Calculated properties

Task: estimate the WC result for the (110) face of Au₈Ag (space group I4/mmm, #139) (t_film = 12.2 Å) (remark: doubtful: it includes the strain energy of another functional's geometry).
Answer: surface energy 1.17 J/m²

Task: estimate the SCAN result for the (11-20) surface of Mg2SeTe (space group R-3m) (6.0 Å film) (remark: doubtful: it includes the strain energy of another functional's geometry).
Answer: surface energy 0.76 J/m²

Task: estimate the DFT-HSE06 result for the (100) face of AuAg₅Zn₆ (space group C2/m, #12) (t_film = 20.3 Å) (remark: doubtful: it includes the strain energy of another functional's geometry).
Answer: surface energy 0.88 J/m²

Q: What does DFT-PBEsol give for the (010) face of SrPb₄Se₅ (space group Immm, #71) (t_film = 12.2 Å)?
A: The surface energy is 0.27 J/m².

Task: estimate the DFT-PBEsol result for the (11-20) surface of RbScTe2 (space group P63/mmc) (8.5 Å film).
Answer: surface energy 0.37 J/m²

Q: What does DFT-HSE06 give for the (101) face of InGaTe₂ (space group I4/mcm, #140) (t_film = 5.2 Å) (remark: doubtful: it includes the strain energy of another functional's geometry)?
A: The surface energy is 0.12 J/m².

Task: estimate the optB86b-vdW result for the (010) face of orthorhombic silver indium selenide (t_film = 4.3 Å) (remark: doubtful: it includes the strain energy of another functional's geometry).
Answer: surface energy 0.39 J/m²

Task: estimate the SevenNet-l3i5 (machine-learned potential) result for the (101̄0) face of Sc₃RhAl₃Si₂ (space group P6̄2m, #189) (t_film = 22.8 Å).
Answer: surface energy 1.43 J/m²

Task: estimate the DFT-r2SCAN result for the (101) face of Y₃ScAg₂ (space group P4/mmm, #123) (t_film = 6.8 Å).
Answer: surface energy 1.14 J/m²

Task: estimate the BLYP result for the (100) surface of Mg3Rh2Zn4 (space group C2/m) (12.5 Å film) (remark: doubtful: it includes the strain energy of another functional's geometry).
Answer: surface energy 1.13 J/m²

Task: estimate the DFT-PBEsol result for the (110) face of Mg₂AuAg (space group Fm3̄m, #225) (t_film = 9.2 Å).
Answer: surface energy 0.99 J/m²

Q: What does DFT (LDA) give for the (010) face of Hg₃STe₂ (space group Cmc2₁, #36) (t_film = 3.8 Å) (remark: doubtful: it includes the strain energy of another functional's geometry)?
A: The surface energy is 0.22 J/m².

Task: estimate the DFT-r2SCAN result for the (001) face of Ti₃ZnAl (space group Cmcm, #63) (t_film = 7.8 Å).
Answer: surface energy 1.90 J/m²

Task: estimate the HISS result for the (001) face of trinickel phosphide (Ni₃P) (space group Cmcm, #63) (t_film = 13.1 Å) (remark: doubtful: it includes the strain energy of another functional's geometry).
Answer: surface energy 2.06 J/m²

Q: What does DFT-HSE06 give for the (112̄0) face of Ru₅Ni₃ (space group P6̄m2, #187) (t_film = 5.3 Å) (remark: doubtful: it includes the strain energy of another functional's geometry)?
A: The surface energy is 3.10 J/m².

Q: What does DFT-HSE06 give for the (001) face of HfNb₂Ge (space group Cmcm, #63) (t_film = 6.1 Å) (remark: doubtful: it includes the strain energy of another functional's geometry)?
A: The surface energy is 2.48 J/m².